PET-OMat-S (machine-learned potential) predicts that Co2CuIn in P3m1 has a K0 of 116 GPa. PBEsol gives RuRhGa2 in Fm-3m (in the RuCoGa2 lattice) a K0 of 303 GPa. PET-OMAD-S (machine-learned potential) gives Li3In2CoO6 in C2/m a K0 of 107 GPa. Stillinger-Weber (force field) gives Cd7S3Se2Te2 in Imm2 a K0 of 53 GPa. PET-OMat-S (machine-learned potential) gives half-Heusler TiNiSi a K0 of 139 GPa. r2SCAN gives rutile hafnium(IV) oxide a K0 of 227 GPa. Experimentally, HfO2 (PbCl2 type, Pnma) has a bulk modulus of 340 GPa. PET-OMat-S (machine-learned potential) predicts that VNiSi in F-43m has a K0 of 158 GPa. r2SCAN predicts that octalithium stannate in P6_3cm has a K0 of 76 GPa. PET-MAD-S 1.6 (machine-learned potential) predicts that AgMo3 in P4/mmm (remark: doubtful: it relaxed to a cell whose proportions differ from the given one's by over 8%) has a K0 of 154 GPa. PET-OMat-S (machine-learned potential) gives In2AlP2Sb in Imm2 a K0 of 54 GPa. PET-OMat-S (machine-learned potential) gives FeAu2Ni in P4/mmm (remark: not the ground state) a K0 of 148 GPa. PBEsol gives AgHg2N in P4/mmm a K0 of 42 GPa. PET-MAD-S 1.6 (machine-learned potential) predicts that MgCu2Se2 in P-4m2 has a K0 of 65 GPa. MACE-MPA-0 (machine-learned potential) predicts that MoGeSi in P4mm has a K0 of 191 GPa. CHGNet 0.3.0 (machine-learned potential) gives Co2PF in R-3m (remark: doubtful: it relaxed to a cell whose proportions differ from the given one's by over 8%) a K0 of 105 GPa. r2SCAN gives InAl2As2Bi in P3m1 a K0 of 55 GPa.